Ag₅Cu₃ (space group P4/mmm), Ag-site Pb (site 2 of 3), site fraction 1/20 | r2SCAN (remark: doubtful) | density of states within about 0.4 eV of the Fermi level 0.297 states/eV per atom
YCu₃Al₂ (space group Cmcm), neutral Al-on-Y antisite, 24 atoms per supercell | vdW-DF3-opt1 | density of states within about 0.4 eV of the Fermi level 0.437 states/eV per atom
HfRh₂Ga (space group I4/mmm) | PBEsol | density of states within about 0.4 eV of the Fermi level 0.285 states/eV per atom
Pd₆AuSn₁₂ (space group R3̄) | PBEsol (remark: doubtful) | density of states within about 0.4 eV of the Fermi level 0.476 states/eV per atom
Ta₁₀Nb₃ (space group P1̄) | HSE06 | density of states within about 0.4 eV of the Fermi level 1.095 states/eV per atom
TiGe2 (space group Pnma) | BEEF-vdW | density of states within about 0.4 eV of the Fermi level 0.372 states/eV per atom
Nb₂Zn₃Ga (space group R3̄m), neutral Ga-on-Nb antisite, 24 atoms per supercell | r²SCAN+SOC | density of states within about 0.4 eV of the Fermi level 0.418 states/eV per atom
rhombohedral antimony (space group R3̄m), substitutional Y, 6.25% Y-doped | rMGGAC | density of states within about 0.4 eV of the Fermi level 0.106 states/eV per atom
Zn₃Ga₃Al (space group R3̄) | optPBE-vdW | density of states within about 0.4 eV of the Fermi level 0.302 states/eV per atom
U₂SbN₂ (space group I4/mmm) | HSE06 | density of states within about 0.4 eV of the Fermi level 0.392 states/eV per atom | spin polarisation near the Fermi level 79.16 % | largest spin moment on one atom 1.302 μB
Ti3NbMn4 (space group Pmmm), V substituting for Ti (14-fold site), 1 in 12 | HSE06 | density of states within about 0.4 eV of the Fermi level 0.784 states/eV per atom
Si₅C (space group P4̄m2), C-site S, site fraction 1/8 | r2SCAN | density of states within about 0.4 eV of the Fermi level 0.129 states/eV per atom
Mg₁₄ZrAl (space group Amm2), Mg-site Cd (site 7 of 7), 1.79% Cd-doped | MS-B86bl | density of states within about 0.4 eV of the Fermi level 0.469 states/eV per atom
BaCaMgAu2 (space group I-4m2) | PBEsol | density of states within about 0.4 eV of the Fermi level 0.623 states/eV per atom
Yb5Ag3 (space group Fmmm), Hf substituting for Yb (9-fold site), 1 in 20 | HSE06 (remark: doubtful) | density of states within about 0.4 eV of the Fermi level 0.558 states/eV per atom
Zr5Si3 (space group Fmmm) | LDA | density of states within about 0.4 eV of the Fermi level 0.960 states/eV per atom